DFT results

Q: What does rev-vdW-DF2 give for Mo(CH2CHCH2)Cp(CO)2 adsorbed on Mo(111) (remark: some starts fell apart, so it may be short-lived)?
A: The shortest molybdenum-molybdenum bond from adsorbate to surface is 2.75 Å, the smallest bond length between C of the adsorbate and Mo of the surface is 2.14 Å, the smallest bond length between H of the adsorbate and Mo of the surface is 1.93 Å, the smallest bond length between O of the adsorbate and Mo of the surface is 2.12 Å, the maximum C-C bond length within the adsorbate is 1.53 Å and the longest Mo-C bond length in the adsorbate is 2.42 Å.